Calculated properties

Compound & Space group & Theory & Result \\
\hline
Ca3Cu6Sn5 & Immm & r2SCAN & hyperbolic window width 0.00 eV; mean ε2 over 800–2500 nm (interband only, no Drude term) 33 \\
Zr4AlC2Se & P-6m2 & r2SCAN & mean ε2 over 800–2500 nm (interband only, no Drude term) 29 \\
PdSBr2 & P-1, no. 2 & r²SCAN+rVV10 & distance between the nearest sulfur and bromine atoms 2.23 Å; distance between the nearest palladium and sulfur atoms 2.28 Å; distance between the nearest palladium and bromine atoms 2.52 Å \\
intermetallic La3Co2Zn9 & Immm, no. 71 & r2SCAN & maximum local spin magnetic moment μ_spin within a sphere 1.73 μB \\